First-principles data

Task: estimate the PET-MAD (a learned potential) result for atomic oxygen on the Ni monolayer supported on Ir(111) at a strain of +2%.
Answer: Ead of O at 1/4 ML coverage -3.94 eV, differential Ead of O (θ from 1/4 to 1/2 ML) -3.49 eV, E_ads(O) from 1/2 to 1 ML -2.43 eV and vertical vibrational frequency of oxygen at a coverage of 1/4 monolayer 406 cm⁻¹

Task: estimate the PET-MAD (a learned potential) result for the O–Si(IV)–O migration pathway of carbon at the interface between Si(001) and SiO2 (structure B strained by +4.0%, around site 12, Si–O–Si bridges of 138° and 133°).
Answer: energy of formation relative to the atom in the silicon crystal 4.89 eV and site energy difference (final site minus initial site) -0.755 eV